1. (101) surface of α-cristobalite SiO2 with 4.9 Q³ silanols per nm², reaction O-BEt2* + NH3 → O-BEt(NH2)* + C2H6 (co-reactant's ligand exchange; following O-H* + BEt3 → O-BEt2* + C2H6; the grafted B is bonded to one O of the surface), A_cell = 1.63 nm²: r²SCAN+rVV10 d(B–N) of the new bond in the product 1.42 angstrom, d(H–O) of the new bond in the product 0.98 angstrom